First-principles data

* V₂MoGe₆ in C222, no. 21: r2SCAN shortest Ge–Ge bond length 2.58 Å, nearest-neighbour bond length d(V–Ge) 2.60 Å, nearest-neighbour bond length d(Mo–Ge) 2.63 Å
* β-divanadium hydride in C2/m, no. 12: r2SCAN free-carrier plasma frequency 5.67 eV, root mean square (RMS) electron velocity on the Fermi surface 4.04 ×10⁵ m/s, figure of merit ρ_0λ 6.99 ×10⁻¹⁶ Ω m², smallest principal plasma frequency 4.92 eV, largest principal plasma frequency 6.37 eV, product of resistivity and electron mean free path along the most favourable axis 5.44 ×10⁻¹⁶ Ω m²
* HfNbC₂ in P4/mmm, no. 123: r2SCAN optical absorption per unit volume of a small spherical particle in water between 400 and 700 nm 13 μm²/μm³, optical absorption per unit volume of a small spherical particle in water between 700 and 1350 nm 12 μm²/μm³
* calcium selenide (CaSe) in R3m, no. 160: r²SCAN+rVV10 effective mass of electrons 0.59 m_0